First-principles data

## L21 ScAu2Al
PET-OMAD-S (machine-learned potential) results
polycrystalline shear modulus in the Voigt-Reuss-Hill approximation: 25.82 GPa
E_VRH: 72.22 GPa
second-order elastic constant C11: 139.9 GPa
second-order elastic constant C12: 107.7 GPa
second-order elastic constant C44: 35.44 GPa
polycrystalline Poisson's ratio ν (Hill average): 0.398